hybrid DFT (HSE06) predicts that O-site N in theta-aluminium oxide (net charge 0, electron spin 1/2, host O site with 3 bonds to Al averaging 1.79 Å, symmetry close to Cs) has a net spin on all the Al atoms of 0.01 electrons, a net spin on all the N atoms of 0.85 electrons and a net spin on all the O atoms of 0.14 electrons.

DD-PBE0 on HSE06 geometries gives a H–H defect pair (H_{i}–H_{i}) in wurtzite aluminum nitride (charge state -1, total spin 1/2, approximate point group C3v) (remark: this charge is never the stable one) a net spin on all the Al atoms of 0.06 electrons, a net spin on all the H atoms of 0.51 electrons and a net spin on all the N atoms of 0.42 electrons.